{"formula": "wurtzite gallium nitride", "sg": "P63mc", "case": "(F_i–B_Ga) defect complex, charge 0, spin 1/2, about Cs symmetry, nucleus: Ga with 4 N at 1.92 to 1.95 Å, 1.92 Å from the atom with the most spin", "xc": "DD-PBE0 on HSE06 geometries", "remark": "the isotropic part lacks core polarization", "Fermi contact term for ⁶⁹Ga [MHz]": -37.9, "anisotropic part (A∥ − a_iso)/2 of the ⁶⁹Ga hyperfine interaction [MHz]": 2.53}